First-principles data

compound; system; theory; remark; result
clean TiN(100); "reaction Mo(NtBu)2(NMe2)2 → Mo(NtBu)2(NMe2)* + NMe2* (Mo(NtBu)2(NMe2)2 = bis(tert-butylimido)bis(dimethylamido)molybdenum) at a full inhibitor layer of aniline (bound by aniline → C6H6N* + ½ H2; 4.5 per nm²), less one molecule per cell,, surface cell area 1.78 nm²"; rev-vdW-DF2//r2SCAN+rVV10; "not checked against measurements; a higher saddle may lie on the way; from a constrained structure, not a true saddle; the inhibitors move aside, over an unknown barrier"; "transition-state energy (relative to the separated reactants) 2.69 eV; activation barrier (from the adsorbed state) 3.32 eV; shift of the transition-state energy by the inhibitor (inhibited less uninhibited surface, each at its best site) 4.87 eV"
a-SiO2 slab with 4.1 surface OH per nm²; "reaction O-[C4H12NSi]* + Hf(OiPr)4 → O-Hf(OiPr)3* + [C4H12NSi]OiPr (Hf(OiPr)4 = tetraisopropoxohafnium) at a full inhibitor layer of bis(dimethylamino)dimethylsilane (bound by SiMe2(NMe2)2 + H* → SiC4H12N* + C2H7N; 2.1 per nm²), less one molecule per cell,, surface cell area 1.45 nm²"; rev-vdW-DF2//r2SCAN+rVV10; "not checked against measurements; an unconfirmed saddle; one patch of a glass that a learned potential made; the reference layer relaxed to a lower form; the slab has a lower form"; transition-state energy (relative to the separated reactants) 0.67 eV